Formula; Symmetry; System; Functional; Result
In₂Al₃AsBi₄; R3m; -; GGA-PBEsol; compression modulus 43 GPa
TiAlMo₅; Fmm2; -; r²SCAN; "a 3.179 Å; length of lattice vector b 4.467 Å; cell parameter along the c axis 30.73 Å; mass per unit volume 8.443 g cm⁻³; average distance from each atom to its closest neighbor 2.698 Å; shortest bond length from Mo to its first coordination sphere 2.666 Å"
NaCuCdS2; P3m1; at 4.5 GPa; GGA-PBEsol; electron effective mass 0.13 mₑ
orthorhombic CrB; -; +3% shear strain between [001] and [010]; r2SCAN+rVV10; "N(E) within ~0.2 eV of E_F 0.600 states/eV per atom; Fermi-surface average of v_F 3.638 10⁵ m/s; strain energy per atom 5.616 meV per atom; shear stress σ_s 7.303 GPa"